Calculated properties

formula; symmetry; system; method; remark; result
VMgI4; R-3m; [11-20] axis strained uniaxially by +2.4%; r2SCAN+D3(BJ); -; "maximum site-projected spin moment 2.824 μB; strain energy 2.894 meV per atom; uniaxial stress (tension positive) 1.141 GPa"
TlCu2InCl6; R-3; at 1 GPa; HSE06 hybrid DFT; -; V/N 27.1 Å³ per atom
Mn2CuAs2O8; P-1; at the lattice parameters of CuZn2As2O8; HSE06 hybrid DFT; -; maximum site-projected spin moment 4.577 μB
GaSiCN; P3m1; -; HSE06 hybrid DFT; -; calculated Eg^dir 4.144 eV
Au3PdSc2; P4mm; -; OFR2; -; E_f -0.85 eV/atom
HfSi2C3; Imm2; -; GGA-PBEsol; -; lowest zone-centre optic mode frequency (negative when imaginary) 155.6 1/cm
PbSi3Ge4; R3m; -2.25% biaxial strain in the (0001) plane; r2SCAN meta-GGA; -; "unit-cell parameter a 3.948 Å; lattice parameter c 40.62 Å; calculated density 5.289 g/cm3; mean nearest-neighbor separation 2.424 Å; distance from silicon to the closest atom in its first coordination shell 2.369 Å; longest center-to-vertex distance in the Si coordination polyhedron 2.414 Å"
Zr3S2Se4; P3m1; at the lattice parameters of Ti3S2Se4; OFR2; -; near-Fermi-level density of states (DOS, window half-width ≈ 0.2 eV) 0.145 states/eV per atom
PdTe; R3m; -; GGA-PBEsol; without LO-TO splitting; top zone-centre optical mode 203 1/cm
KHClI; Pm; -; DFT-LDA; -; V/N 30.3 Å³ per atom
Rb2AsAgCl6; Fm-3m; at the lattice parameters of Rb2ScAgCl6; TM; -; calculated Eg^dir 2.398 eV
RuWMo2CN; C2; -; r2SCAN meta-GGA; -; "unit-cell parameter a 5.913 Å; b 8.221 Å; lattice parameter c 4.179 Å; calculated density 11.61 g/cm3; mean nearest-neighbor separation 2.096 Å; mean interatomic distance between molybdenum and its 3 nearest neighbouring atoms 2.100 Å"